a bilayer of MoSiGeN4 (N-Si-N-Mo-N-Ge-N from the bottom) on WSi2N4 midway between AbBcBbA BaAcAaB and AbBcBbA CbBaBbC stacking (sites lettered from the bottom, anions in capitals, strained to a common lattice) was studied in optB86b-vdW (remark: not checked against measurements), where its ΔE relative to AbBcBbA BaAcAaB stacking equals 35.39 meV per unit cell, its interlayer gap Δz between the interfacial atomic planes equals 3.083 angstrom and its change in electrostatic potential from the bottom vacuum to the top vacuum equals -566.2 mV.